Calculated properties

r2SCAN+rVV10 gives Dy:Hf0.5Zr0.5O2 in the antipolar Pbca phase, 18.8 cation% Dy, with compensating V_O on 4.69% of O sites (stress-free, one quasi-random Hf13Zr13Dy6O61 cell) (remark: the antipolar phase is strongly distorted; a more distorted form of the stress-free antipolar phase is lower) a mean Bader charge of Dy of 2.20 e, a mean Bader charge of Hf of 2.72 e, a mean Bader charge of Zr of 2.69 e and a mean Bader charge of O of -1.37 e.